First-principles data

rev-vdW-DF2 gives AlSe<sub>4</sub>Ta in P2/m a volume of 23 Å³ per atom. revTPSS predicts that AlHfZr in P6<sub>3</sub>/mmc has a volume of 20 Å³ per atom.